Simulation summary

Calculations on RaSrBiAsO6 (R3) (in the BaSrBiAsO6 lattice) with HSE06+BSE yield an index of refraction at 589 nm (excitons included) of 2.419. With HSE06+BSE, we obtain for KSnFI2 (P21/m) an index of refraction at 589 nm (excitons included) of 2.740. Calculations on Sr2SnO4 (Cmce) (-3% biaxial strain in the (100) plane, other dimensions held) with HSE06+BSE yield an index of refraction at 589 nm (excitons included) of 1.996. With HSE06+BSE, we obtain for CsRbIn2O4 (I-4) an index of refraction at 589 nm (excitons included) of 2.104. Calculations on GaAl2BN4 (I-4) (under biaxial strain of -3% in the (001) plane) with HSE06+BSE yield an index of refraction at 589 nm (excitons included) of 2.273. With HSE06+BSE, we obtain for Na2BrCl (P4/mmm) (1 + 1 superlattice) an index of refraction at 589 nm (excitons included) of 1.854. With HSE06+BSE, we obtain for CaPbHf2O6 (Imm2) (under biaxial strain of +3% in the (100) plane) an index of refraction at 589 nm (excitons included) of 2.414. Calculations on wurtzite GaN (under +4.5% shear between [11-20] and [1-100]) with HSE06+BSE yield an index of refraction at 589 nm (excitons included) of 2.464. As measured, unstrained GaN (hexagonal, P63mc) has a refractive index of 2.4. With HSE06+BSE, we obtain for AlN (F-43m) (at 3 GPa) an index of refraction at 589 nm (excitons included) of 2.256. In the lab, AlN (wurtzite, P63mc) at ambient pressure shows a refractive index of 2.2 (300 K). Calculations on ScGaAl2N4 (P-42m) (uniaxial strain ε = -1.5% along [001]) with HSE06+BSE yield an index of refraction at 589 nm (excitons included) of 2.434. Calculations on MgSnO3 (Cmcm) with HSE06+BSE yield an index of refraction at 589 nm (excitons included) of 2.016. With HSE06+BSE, we obtain for GeSi4C5 (I-4) an index of refraction at 589 nm (excitons included) of 2.716. Calculations on SrAl2O4 (C2) (under biaxial strain of -0.75% in the (010) plane) with HSE06+BSE yield an index of refraction at 589 nm (excitons included) of 1.760. Experiment gives unstrained SrAl2O4 (P21) a refractive index of 1.663 (at 589 nm, greatest principal value). Calculations on BeZnS2 (I-42d) with HSE06+BSE yield an index of refraction at 589 nm (excitons included) of 2.527. With HSE06+BSE, we obtain for Mg2Zn3O5 (I4/mmm) (under biaxial strain of +1% in the (001) plane) an index of refraction at 589 nm (excitons included) of 2.032. With HSE06+BSE, we obtain for BiGaO3 (Pmc21) an index of refraction at 589 nm (excitons included) of 2.421.